Simulation summary

Within DFT-PBEsol, WMoN2 (P-3m1) (+2% biaxial strain in the (10-10) plane) is found to have a unit-cell edge length c of 5.810 Å, a density of 12.60 g/cm^3, an average nearest-neighbor distance ⟨d_NN⟩ of 2.183 Å, a shortest Mo nearest-neighbour distance of 2.189 Å, a longest Mo–X distance (X = first-shell neighbor) of 2.200 Å and an ε_⊥ (normal to the (101̄0) plane) of -1.442 %.
Within revPBE, Hf2WN3 (Immm) (at 12 GPa) is found to have a V/N of 11.0 Å^3/atom.